tetragonal VPd5Au2 (I4/mmm, No. 139); DFT (r2SCAN) (remark: doubtful: a missing or small moment may come from starting with too little spin, or none); density of states within about 0.4 eV of the Fermi level: 0.789 states/eV per atom
orthorhombic Cd6SSe2Te3 (Pmm2, No. 25), neutral Te-on-Se antisite defect, 24-atom supercell; DD-RSH-CAM; calculated widest gap near the Fermi level: 1.638 eV; calculated gap between filled and empty levels: 1.638 eV
orthorhombic Fe4PdNi5(110) slab (Pmmm, No. 47), film thickness 4.1 Å; PBEsol+SOC; magnetic moment: 1.56 μB/atom
tetragonal BeSnSb2(110) slab (I-42d, No. 122), film thickness 10.7 Å; DFT (PBEsol) (remark: doubtful); work function: 4.53 eV
Ta3WMo (C2/m), (110) surface, 8.6 Å film; hybrid DFT (HSE06); density of states within about 0.2 eV of the Fermi level: 0.617 states/eV per atom
TaMoSe4 (Pmma), S substituting for Se (next to 2 Mo and 1 Ta), 1 in 16; r2SCAN+D3(BJ); density of states within about 0.4 eV of the Fermi level: 0.508 states/eV per atom
rhombohedral HgBiAs(11-20) slab (R3m, No. 160), film thickness 8.0 Å; PET-OMAD-S (machine-learned potential); surface energy: 0.29 J/m2
tetragonal CoGaGe(100) slab (P4/nmm, No. 129), film thickness 7.8 Å; DFT (LDA); density of states within about 0.2 eV of the Fermi level: 0.607 states/eV per atom; largest spin moment on one atom: 0.002 μB